First-principles data

Au4Cu3 in #139 was studied in PBEsol, where its calculated band gap equals 0.00 eV. The Mn_Si defect in K2NiF4-type Ca2SiO4 (1 out of 5) was studied in AM05, where its net spin moment of the cell equals 3 μB and its largest spin moment on one atom equals 2.537 μB. Within LAK, the Br_Se defect (next to 1 Mg, 3 Pb and 2 Sn) in MgPb2SnSe4 in #2 (1 out of 16) (remark: doubtful: it includes the strain energy of another functional's geometry) is found to have a substitution energy of 0.13 eV. The (11-20) surface of Ni2AuSn2 in P3m1 (8.5 Å film) was studied in LDA, where its density of states within about 0.2 eV of the Fermi level equals 0.604 states/eV per atom. Within HSE06, Sc2Ag2Ti2Se5S3 in #8 (remark: doubtful: it includes the strain energy of another functional's geometry) is found to have an energy of mixing from ScAgTiS4 and ScAgTiSe4 in the Imma structure of 13.93 meV/atom. Within r2SCAN, Ti3Ni2Si3 in #63 is found to have a density of states within about 0.4 eV of the Fermi level of 0.607 states/eV per atom. The Al_Zn defect in Gd2ZnO4 in #12 (1 out of 4) was studied in PBEsol, where its substitution energy equals -2.23 eV. Within HSE06, Ti8Al2CN5 in #164 is found to have a density of states within about 0.4 eV of the Fermi level of 0.231 states/eV per atom.